DFT (r2SCAN) predicts that the Si–Sc complex (SiC–ScSi) in 4H-silicon carbide in P63mc, no. 186 (polytype 4H, defect charge +1, positions: Si (4-fold C coordination, 1.88-1.89 Å) and C (4-fold Si coordination, 1.88-1.90 Å)) (remark: such values missed their lab check) has a C 1s BE shift vs. defect-free bulk in the initial-state approximation (single atom 3.2 Å from the defect centre, higher-valued of 2 environments at this distance) of 0.65 eV, an initial-state C 1s core-level binding energy shift relative to the pristine crystal, averaged over 2 atoms at 3.4 Å from the defect center (lower value of 2 inequivalent site types at that distance) of 0.51 eV and a C 1s BE shift vs. defect-free bulk in the initial-state approximation (single atom 3.4 Å from the defect centre, higher-valued of 2 environments at this distance) of 0.98 eV.